Simulation summary

With r²SCAN, we obtain for vacancy-mediated migration of Ru in hafnium mononitride [Fm-3m, No. 225] (on Hf's site, paired with a vacancy of Hf) (remark: this method missed its lab check; a lower path may be missing) a Q at fixed vacancy concentration of 2.76 eV. With optB86b-vdW on r2SCAN geometries, we obtain for Sn migration by the vacancy mechanism in NiAl [Pm-3m] (on Al's site, paired with a vacancy of Al) (remark: the same calculation in r2SCAN missed its lab check; an upper bound) a Q at fixed vacancy concentration of 1.53 eV.